CsRbPtAs2 in Cmcm
functional: r2SCAN meta-GGA
heat of formation: -0.6 eV per atom

Cs2ReCl6 in Fm-3m
functional: DFT (PBE)
magnetic moment: 0.0 μB per atom